Computed values

Crystal; Space group; Case; Method; Result
orthorhombic Pb₅Se₂S₂Te; Immm; lattice parameters set to Ba₅Se₂S₂Te values; HSE06; calculated smallest direct gap 1.101 eV
orthorhombic Cl; Pbca; at a pressure of 2 GPa; HSE06+D3; "calculated smallest direct gap 3.777 eV; hole mass (harmonic mean over directions) 2.644 m_e"
monoclinic C₄H₈N₂O₄; C2/m; -; rVV10; calculated smallest direct gap 2.829 eV
tetragonal Nb₄Fe₂NiPtSn₄; I4̄; -; SCAN0; calculated smallest direct gap 2.239 eV